Computed values

- Cs2KAc3Te6 in C2/m: PBEsol (remark: without LO-TO splitting) highest phonon wavenumber at q = 0 (without LO–TO splitting) 119 cm-1
- In$_{6}$Ir in P4/mmm, tetragonal, -2% (001) biaxial strain: PBEsol (remark: without LO-TO splitting) highest phonon wavenumber at q = 0 (without LO–TO splitting) 166 cm-1